First-principles data

B4Co2LaRu2Y in No. 21, +1.5% axial strain along [100] at fixed cross-section by CHGNet 0.3.0 (machine-learned potential) → frequency of the lowest Γ-point optical mode (negative values denote imaginary frequencies) 43.93 cm⁻¹
PdPtScY in No. 216 by DFT-PBEsol → frequency of the lowest Γ-point optical mode (negative values denote imaginary frequencies) 61.89 cm⁻¹
S2Sn in No. 227 by MACE-MPA-0 (machine-learned potential) → frequency of the lowest Γ-point optical mode (negative values denote imaginary frequencies) 57.89 cm⁻¹
Ta3Pd in Pm-3n by MACE-MPA-0 (machine-learned potential) → frequency of the lowest Γ-point optical mode (negative values denote imaginary frequencies) 79.25 cm⁻¹